First-principles data

We ran B2GP-PLYP-D3(BJ)//ωB97X-D3(BJ) on the gas-phase dissociative ionization e⁻ + InMe(SMe) → InMe⁺ + SMe + 2 e⁻ (remark: not checked against measurements) and found that its thermochemical reaction threshold ΔE(0 K) is 8.87 eV.
When the gas-phase dissociative ionization e⁻ + WHF5 → WF5 + H⁺ + 2 e⁻ is calculated with r2SCAN-D4//ωB97X-D3(BJ) (remark: not checked against measurements), the thermochemical reaction threshold ΔE(0 K) is 15.84 eV.
When dissociative electron attachment to gas-phase CClBr yielding CCl⁻ + Br is calculated with ωB97M-V//ωB97X-D3(BJ) (remark: not checked against measurements), the thermochemical reaction threshold ΔE(0 K) is 1.40 eV.
We ran r2SCAN-D4//ωB97X-D3(BJ) on the gas-phase negative-ion formation process LiF + e⁻ → F⁻ + Li (remark: not checked against measurements) and found that its thermochemical reaction threshold ΔE(0 K) is 2.45 eV.
We ran CCSD(T)//ωB97X-D3(BJ) on the gas-phase ion-pair formation e⁻ + SbH2F → SbH2⁺ + F⁻ + e⁻ (remark: not checked against measurements) and found that its thermochemical reaction threshold ΔE(0 K) is 9.62 eV.
We ran CCSD(T)//ωB97X-D3(BJ) on the gas-phase dissociative ionization e⁻ + nBu → 1-C4H8 + H⁺ + 2 e⁻ (parent molecule: butyl radical) (remark: not checked against measurements) and found that its thermochemical reaction threshold ΔE(0 K) is 14.99 eV.
We ran ωB97M-V//ωB97X-D3(BJ) on the reaction TaF(OH)(g) + e⁻ → TaF⁺(g) + OH⁻(g) + e⁻ (remark: not checked against measurements; a ground state's spin is unsure) and found that its thermochemical reaction threshold ΔE(0 K) is 11.34 eV.
We ran r2SCAN-D4//ωB97X-D3(BJ) on the gas-phase dissociative ionization e⁻ + Hf(NMe2)(OH) → Hf(OH)⁺ + NMe2 + 2 e⁻ (remark: not checked against measurements) and found that its thermochemical reaction threshold ΔE(0 K) is 10.01 eV.
We ran ωB97M-V//ωB97X-D3(BJ) on the gas-phase ion-pair formation e⁻ + Al(vinyl)Cl2 → Al(vinyl)Cl⁺ + Cl⁻ + e⁻ (remark: not checked against measurements) and found that its thermochemical reaction threshold ΔE(0 K) is 8.47 eV.
When the gas-phase dissociative electron attachment e⁻ + SH(OEt) → S(OEt)⁻ + H is calculated with B2GP-PLYP-D3(BJ)//ωB97X-D3(BJ) (remark: not checked against measurements), the thermochemical reaction threshold ΔE(0 K) is 1.55 eV.
When the gas-phase dissociative electron attachment e⁻ + MgBr2 → MgBr + Br⁻ is calculated with r2SCAN-D4//ωB97X-D3(BJ) (remark: not checked against measurements), the thermochemical reaction threshold ΔE(0 K) is 0.75 eV.
When the gas-phase ion-pair formation e⁻ + iPrNH2 → NHiPr⁺ (rearranged) + H⁻ + e⁻ (parent molecule: isopropylamine) is calculated with CCSD(T)//ωB97X-D3(BJ) (remark: not checked against measurements), the thermochemical reaction threshold ΔE(0 K) is 8.42 eV.
When the gas-phase EI fragmentation pathway SiBrI$_{3}$ + e⁻ → SiI$_{3}$ + Br⁺ + 2e⁻ is calculated with r2SCAN-D4//ωB97X-D3(BJ) (remark: not checked against measurements), the thermochemical reaction threshold ΔE(0 K) is 15.27 eV.
When electron-impact ion-pair formation from gas-phase WO$_{2}$(NH$_{2}$)$_{2}$ giving WO(NH$_{2}$)$_{2}$⁺ and O⁻ is calculated with ωB97M-V//ωB97X-D3(BJ) (remark: not checked against measurements), the thermochemical reaction threshold ΔE(0 K) is 12.74 eV.
When dissociative electron attachment to gas-phase CH$_{3}$F yielding CH$_{3}$⁻ + F is calculated with B2GP-PLYP-D3(BJ)//ωB97X-D3(BJ) (remark: not checked against measurements), the thermochemical reaction threshold ΔE(0 K) is 4.66 eV.
We ran r2SCAN-D4//ωB97X-D3(BJ) on the gas-phase dissociative electron attachment e⁻ + Mo(EtCp)2H → Mo(EtCp)2⁻ + H (remark: not checked against measurements) and found that its thermochemical reaction threshold ΔE(0 K) is 2.14 eV.
We ran B2GP-PLYP-D3(BJ)//ωB97X-D3(BJ) on the gas-phase dissociative ionization e⁻ + Si(NH2)(NMe2)2 → Si(NMe2)2⁺ + NH2 + 2 e⁻ (remark: not checked against measurements) and found that its thermochemical reaction threshold ΔE(0 K) is 9.87 eV.
When electron-impact fragmentation of free [ZnCl$_{2}$]2 into the ZnCl$_{2}$⁺ cation and the ZnCl$_{2}$⁻ anion is calculated with r2SCAN-D4//ωB97X-D3(BJ) (remark: not checked against measurements), the thermochemical reaction threshold ΔE(0 K) is 11.00 eV.
We ran ωB97M-V//ωB97X-D3(BJ) on the gas-phase electron-impact dissociative ionization e + MgI(NH$_{2}$) → Mg(NH$_{2}$)⁺ + I + 2e (remark: not checked against measurements) and found that its thermochemical reaction threshold ΔE(0 K) is 10.51 eV.
When the gas-phase dissociative ionization e⁻ + HfCl3(NH3) → HfCl3 + NH3⁺ + 2 e⁻ is calculated with ωB97M-V//ωB97X-D3(BJ) (remark: not checked against measurements), the thermochemical reaction threshold ΔE(0 K) is 11.14 eV.
We ran r2SCAN-D4//ωB97X-D3(BJ) on the gas-phase ion-pair formation e⁻ + Ir(OMe)2 → Ir(OMe)⁻ + OCH3⁺ (rearranged) + e⁻ (remark: not checked against measurements; a ground state's spin is unsure) and found that its thermochemical reaction threshold ΔE(0 K) is 9.77 eV.
When dissociative electron attachment to gas-phase BOCl yielding BO⁻ + Cl is calculated with PBE0-D3(BJ)//ωB97X-D3(BJ) (remark: not checked against measurements), the thermochemical reaction threshold ΔE(0 K) is 2.75 eV.
When the gas-phase ion-pair formation e⁻ + ZrF4(PH3) → ZrF3(PH3)⁺ + F⁻ + e⁻ is calculated with ωB97M-V//ωB97X-D3(BJ) (remark: not checked against measurements), the thermochemical reaction threshold ΔE(0 K) is 9.59 eV.
When the reaction NiCl(NH$_{2}$)(g) + e⁻ → NiCl⁺(g) + NH$_{2}$⁻(g) + e⁻ is calculated with CCSD(T)//ωB97X-D3(BJ) (remark: not checked against measurements), the thermochemical reaction threshold ΔE(0 K) is 11.74 eV.